crystal  symmetry  case  functional  remark  result
single-atom Mg on a free-standing graphene monolayer with a 4-atom vacancy (central C + 3 first neighbours)  -  landing site, 68 atoms in the sheet supercell  r²SCAN+rVV10  -  work function (on the atom's side) 3.94 eV
Ir(CO) adsorbate on the Al/Ir-terminated IrAl(110) facet  -  -  optB88-vdW//rev-vdW-DF2  the same calculation in rev-vdW-DF2 missed its lab check  formation energy (against Ir(s), CH4(g), H2O(g) and H2(g)) 1.89 eV
amorphous Al2O3 with 7.2 OH per nm²  -  N atom (in C12H31N4W; bonded to H, 2 C and W; donating an H bond to O) of reacted W(NtBu)2(NMe2)2 (turned into C12H31N4W (with H from the slab, on O)), coverage 0.45 per nm²  PBEsol ΔSCF on r²SCAN+rVV10 geometries  its lab check passed, but had no case like this; one small patch, and a learned potential made the glass; the surface is metastable, as it has a lower form; other products may be lower  core-level N 1s binding energy (from the vacuum level of the adsorbate-free surface, calibrated to one measured line) 405.20 eV
third transition state in the aqueous cleavage of the Ge-O bond of Ge(OH)2F-OSiH3 (a cluster model of SiGe's oxide) by HF with H3O⁺  -  3 further explicit waters, etchant at 1 mol/L, its parts already together, associative path; at this point: Ge-O forms and H transfer  ωB97M-V/SMD//B3LYP-D4  -  Ge-O Wiberg bond order (bond to the leaving group) 0.71; intrinsic atomic orbital charge on the central Ge 1.82 e; intrinsic atomic orbital charge on the leaving O -0.99 e; Ge-O Wiberg bond order (forming bond) 0.08
RuCp2 adsorbed on Ru(10-11)  -  -  detailed balance with unit sticking on r²SCAN+rVV10//rev-vdW-DF2  the same calculation in rev-vdW-DF2 missed its lab check on binding energies  log10 of the desorption rate constant in s⁻¹ (200 °C) -1.2; log10 of the desorption rate constant in s⁻¹ (300 °C) 1.9; log10 of the desorption rate constant in s⁻¹ (400 °C) 3.9
baddeleyite (ZrO2)  -  aluminum replacing zirconium (Al_Zr), net spin moment: 2 μB for charge +1, 1 μB for charge 0  r²SCAN + one-dimensional multiphonon theory with HSE06 coupling  the same atoms are lower as another defect; the host also self-traps holes; from an extrapolated curve; such values missed their lab check badly, and real capture can be far faster  direct multiphonon capture cross-section at 300 K (hole capture at charge 0) 1.1e-17 cm²
the reaction CH2NH2* → CH2NH* + H* on Al/Rh-terminated RhAl(110)  -  -  harmonic transition-state theory on rev-vdW-DF2  this method missed its lab check on barriers  log10 of the forward rate constant in s⁻¹ (200 °C) 4.7; log10 of the forward rate constant in s⁻¹ (300 °C) 6.2; log10 of the forward rate constant in s⁻¹ (400 °C) 7.2; log10 of the backward rate constant in s⁻¹ (300 °C, per site at unit coverages) 4.3
hexagonal La2O3  -  oxygen-hydrogen pair (O_i–H_i), energetically preferred configuration in each charge state  HSE  the same atoms are lower as another defect; the pair may not be bound; the supercell may bias an open shell's anisotropy; not checked against measurements  change in formation energy at a hydrostatic volume change of -1.5% (charge +2, Fermi level at the valence band top) 262 meV; change in formation energy at a hydrostatic volume change of +1.5% (charge +2, Fermi level at the valence band top) -256 meV; change in formation energy at -2% biaxial strain in the (001) plane (charge +2, Fermi level at the valence band top) 414 meV; change in formation energy at +2% biaxial strain in the (001) plane (charge +2, Fermi level at the valence band top) -226 meV; change in formation energy at -1% strain under uniaxial stress along [100] in the most favourable orientation (charge +2, Fermi level at the valence band top) 76 meV; change in formation energy at +1% strain under uniaxial stress along [100] in the most favourable orientation (charge +2, Fermi level at the valence band top) -14 meV
O-site N dopant in amorphous InGaZnO (In/Ga/Zn = 3/2/1)  -  3-fold O site, pre-defect distances 1.85/1.88 Å to Ga and 2.20 Å to In  DD-PBE0  a learned potential made the glass; not checked against measurements, and a related check on crystals missed; a single hole may be bound too weakly; one site in one model  transition level below conduction band (+1/0) 1.23 eV; transition level below conduction band (0/-1) 0.74 eV; transition level above valence band (+1/0) 2.05 eV; transition level above valence band (0/-1) 2.54 eV
CuAu-I ordered InGaAs2  P-4m2  In on As's site, In and Ga in alternate (001) planes (the real alloy is mostly random), charge 0, atom: As with 2 Ga at 2.51 Å and 2 In at 2.69 to 2.74 Å, 3.9 Å from the defect  HSE06 ΔSCF on r²SCAN geometries  such values missed their lab check; one k-point can split like atoms by about 0.3 eV  core-level As 3d binding-energy shift (relative to the perfect crystal) 0.14 eV
freestanding (010)-oriented Hf0.5Zr0.5O2 thin film 6 cation layers thick, cut from the ferroelectric orthorhombic Pca2_1 phase  -  polar c axis, alternating Hf and Zr planes, 1 O adsorbed as peroxide on each surface per 27 Å² cell  HSE06 on r²SCAN+rVV10 geometries  this method missed its lab check; the k-mesh can miss a band edge  ionisation energy (from the bulk band edge, face with the higher vacuum level) 8.53 eV; ionisation energy (from the bulk band edge, face with the lower vacuum level) 8.42 eV
heavily calcium-doped ZnO (P63mc, 2.78% of the zinc replaced, 1.2×10²¹ dopant atoms/cm³)  -  non-SOC calculation, ordered array of neutral impurities, host at its undoped r2SCAN lattice constants  r²SCAN  not checked against measurements  calculated band gap of the undoped host 1.232 eV; calculated gap between the doped cell's filled and empty bands (at the sampled k-points) 1.320 eV
AlSb  F-43m  Zr on Al's site  r²SCAN+rVV10 with HSE06 band edges  this method missed its lab check on levels  zero phonon line (hole capture at charge 0) 0.94 eV; relaxation energy (hole capture at charge 0) 0.08 eV; emission width at 300 K (hole capture at charge 0) 0.16 eV
methylated silica glass (SiCOH) with three Si atoms for every two methyl groups (simulation cell Si27C18O45H54)  -  reaction Si-CH3 + H2 → Si-H + CH4 of one molecule with one Si-CH3 bond, attack on Si bonded to 3 O and 1 C, cleaving one typical 1.83 Å bond to C that carries 3 H and 1 Si, at 109°, 110° and 113° to that bond  PBE0-D3(BJ) on r²SCAN+rVV10 geometries  the same calculation in r2SCAN+rVV10 missed its lab check on reaction energies; the glass is a bond-switching model  reaction energy (from the free gas and the empty glass, with the by-product removed to the gas, negative if favourable) -0.05 eV
SiBrI3* → SiI3* + Br* on Si-terminated TiSi(210) (b < c < a)  -  -  optB88-vdW//rev-vdW-DF2  the same calculation in rev-vdW-DF2 missed its lab check; an adsorbate has partly split; it probably has a faster way to split; no saddle was found on the path  energy of the proposed path's top above the adsorbed reactant 0.22 eV
bixbyite Y2O3  -  nitrogen replacing oxygen (N_O), charge +3, spin 1, about C1 symmetry, nucleus: Y with 5 O at 2.12 to 2.28 Å and 1 N at 2.68 Å, 2.68 Å from the atom with the most spin  r²SCAN on HSE06 geometries  this charge is never the stable one  net spin on the atom (in its Voronoi cell) 0.009 electrons
oxygen-vacancy–hydrogen complex near the interface of an amorphous Al2O3 film on amorphous InGa3Zn2O8  -  distance from interface 1 into the amorphous InGa3Zn2O8: 1.1 Å  r²SCAN  one site in one model; one charge is only metastable; the passivant doesn't stay bonded at the defect; includes a wider rearrangement of the stack; an unsure charge correction; the same calculation in HSE06 missed its lab check  transition level above valence band of amorphous InGa3Zn2O8 (+3/+2) 3.11 eV
gaseous Zr(OEt)3⁻  -  singlet, anion of: triethoxozirconium  ωB97X-D3(BJ)  -  Hirshfeld charge on the Zr atom 0.11 e; Hirshfeld charge on each ethoxo ligand -0.37 e
fcc Cu asymmetric Σ75 grain boundary (3 -4 0)/(2 -11 10) (52.2°) with interstitial N  -  site 12 of 90, sorted from most to least stable with an ML potential, 1.04 solute atoms nm⁻²  r²SCAN  -  shortest N-Cu distance 1.94 Å; Bader charge of the N solute -1.23 e; Voronoi volume of the N solute 7.9 Å³
polar orthorhombic (Pca21) ZrO2 with Ba on 3.12% of the cation sites and compensating vacancies on 1.56% of the O sites  -  (111) film at -1% biaxial strain, one quasi-random Zr31BaO63 cell, single domain, axis 1 the long one and 3 along the polarization as counted from fluorite  r²SCAN  not checked against measurements  elastic constant C44 85 GPa; elastic constant C55 83 GPa; elastic constant C66 114 GPa
wurtzite GaN with Mg on 16.7% of the cation sites and Si on 16.7% of the cation sites  -  (0001) film at -2% biaxial strain, one quasi-random Ga32Mg8Si8N48 cell  GGA-PBEsol  not checked against measurements  static permittivity perpendicular to c (at fixed strain) 9.52; static permittivity along c (at fixed strain) 10.89
amorphous SiO2 bearing 4.1 OH per nm², with adsorbed CHF3  -  molecularly adsorbed at 0.69 per nm²  r²SCAN+rVV10  this method missed its lab check; one small patch, and a learned potential made the glass; the surface is metastable, as it has a lower form  adsorption energy (negative if bound) -0.42 eV
reaction Rh(cyclo[CCH2CH2CHCHCH2CH2CH])(acac)* → Rh(acac)* + cyclo[CCH2CH2CHCHCH2CH2CH]* on Rh(211)  -  acac: acetylacetonate  r²SCAN+rVV10//rev-vdW-DF2  the same calculation in rev-vdW-DF2 missed its lab check; the barrier may be far too high, as the path may not begin at the reactant's lowest pose; DFT didn't follow the whole path; the slab's lower magnetic state isn't used  activation barrier from the adsorbed reactant 0.97 eV
gas-phase ion-pair formation e⁻ + Mo(NtBu)2(OH)2 → Mo(NtBu)(OH)2⁻ + NtBu⁺ (rearranged) + e⁻  -  -  PBE0-D3(BJ)//ωB97X-D3(BJ)  not checked against measurements  thermochemical threshold energy at 0 K 9.61 eV